formula & space group & system & theory & remark & substitution energy E_sub [eV] \\
\hline
cubic CrMn2Co & Fm-3m, cubic & nickel incorporated on the cobalt sublattice, 1 of 8 replaced & DFT-r2SCAN & doubtful & 0.02 \\
Sn2Te3 & R-3m & P substituting for Te (3-fold site), 1 in 21 & DFT-r2SCAN & doubtful: it includes the strain energy of another functional's geometry & 0.98 \\
orthorhombic Rh5Sn3 & Cmmm, orthorhombic & antimony incorporated on the tin sublattice (8-fold site), 1 of 12 replaced & r2SCAN+SOC & doubtful: it includes the strain energy of another functional's geometry & 0.10 \\
Ti3Al & P63/mmc & Cu substituting for Al, 1 in 12 & TM & doubtful: it includes the strain energy of another functional's geometry & 1.54 \\
hexagonal MgPd3Au3 & P63/m, hexagonal & copper incorporated on the palladium sublattice, 1 of 12 replaced & PET-OMat-S (machine-learned potential) & - & 0.29 \\
rock-salt CdS & - & calcium incorporated on the cadmium sublattice, 1 of 16 replaced & PET-OMat-S+D3(BJ) (machine-learned potential) & - & -3.30 \\
Hf6GeAs2 & P31m & Ti substituting for Hf (12-fold site), 1 in 18 & DFT-PBEsol & - & -0.28 \\
orthorhombic ScTiNi & Pnma, orthorhombic & zirconium incorporated on the scandium sublattice, 1 of 8 replaced & DFT-r2SCAN & - & 0.16 \\
cubic TiRh7 & Fm-3m, cubic & zirconium incorporated on the titanium sublattice, 1 of 4 replaced & DFT-PBEsol & - & -0.09 \\
rhombohedral Ti8C5 & R-3m, rhombohedral & manganese incorporated on the titanium sublattice (3-fold site), 1 of 16 replaced & DFT-PBEsol & - & 1.16 \\
rock-salt PbS & - & silver incorporated on the lead sublattice, 1 of 16 replaced & r2SCAN+rVV10 & doubtful & 1.43 \\
Y2SnN & P63/mmc & C substituting for N, 1 in 8 & DFT-r2SCAN & - & 2.22 \\
gamma-TiAl & - & ruthenium incorporated on the titanium sublattice, 1 of 16 replaced & DFT-PBEsol & - & 0.11 \\
palmierite-type Sr3V2O8 & - & niobium incorporated on the strontium sublattice (10-fold site), 1 of 6 replaced & DFT-PBEsol & doubtful & 5.75 \\
orthorhombic LaInPo2 & Amm2, orthorhombic & lead incorporated on the indium sublattice, 1 of 6 replaced & DFT-r2SCAN & - & 0.65 \\
orthorhombic IrPtSi4 & Fddd, orthorhombic & antimony incorporated on the silicon sublattice, 1 of 16 replaced & BEEF-vdW & doubtful: it includes the strain energy of another functional's geometry & 1.24 \\
rhombohedral KScTl2I6 & R3, rhombohedral & chlorine incorporated on the iodine sublattice (site 1 of 2), 1 of 18 replaced & WC & doubtful: it includes the strain energy of another functional's geometry & -0.88 \\
monoclinic Al2Ti2GeO9 & C2/m, monoclinic & nitrogen incorporated on the oxygen sublattice (site 1 of 7), 1 of 18 replaced & DFT-HSE06 & - & 4.76 \\
monoclinic Sn2Ge3Si7 & Pm, monoclinic & phosphorus incorporated on the germanium sublattice (site 2 of 3), 1 of 6 replaced & BEEF-vdW & doubtful: it includes the strain energy of another functional's geometry & 0.56 \\
Ca2Zn3GaGe4 & C222 & Cd substituting for Zn (4-fold site), 1 in 9 & r2SCAN+SOC & doubtful: it includes the strain energy of another functional's geometry & 0.30 \\
Zr4CuAs & P4/mcc & Li substituting for Cu, 1 in 4 & DFT-PBEsol & - & 1.37 \\
TaNi7 & P-6m2 & Cu substituting for Ni (site 1 of 3), 1 in 21 & DFT (LDA) & doubtful: it includes the strain energy of another functional's geometry & 0.01 \\
B20 PtAl & P213 & V substituting for Pt, 1 in 16 & DFT-PBEsol & - & 2.44 \\
monoclinic CrSeI & P21/m, monoclinic & antimony incorporated on the selenium sublattice, 1 of 8 replaced & DFT (LDA) & doubtful & 1.83 \\
B-type Sc2O3 & C2/m, monoclinic & vanadium incorporated on the scandium sublattice (site 3 of 3), 1 of 12 replaced & vdW-DF-cx & doubtful: it includes the strain energy of another functional's geometry & 3.64 \\
2H-NbS2 & P63/mmc & Ge substituting for Nb, 1 in 8 & PET-MAD-S 1.6 (machine-learned potential) & doubtful: it includes the strain energy of another functional's geometry & 4.25 \\
tetragonal AuAg2Sn & I-4m2, tetragonal & copper incorporated on the gold sublattice, 1 of 8 replaced & DFT-PBEsol & - & 0.52 \\
cubic AgF3 & Im-3, cubic & chlorine incorporated on the fluorine sublattice, 1 of 24 replaced & TM & doubtful: it includes the strain energy of another functional's geometry & 1.05 \\
rhombohedral LiN3 & R-3m, rhombohedral & oxygen incorporated on the nitrogen sublattice (1-fold site), 1 of 24 replaced & DFT-PBEsol & doubtful: the cell's symmetry or starting geometry may have kept it from a lower structure & 0.80 \\
tetragonal YSi3 & I4/mmm, tetragonal & titanium incorporated on the yttrium sublattice (17-fold site), 1 of 8 replaced & DFT-HSE06 & - & 1.97 \\
hcp Ru & P63/mmc, hexagonal & substitutional zinc impurity, 1 of 36 replaced & optPBE-vdW & doubtful: it includes the strain energy of another functional's geometry & 0.54 \\
MgGeP2 & I-42d & Cu substituting for Mg, 1 in 10 & DFT-r2SCAN & - & 1.84 \\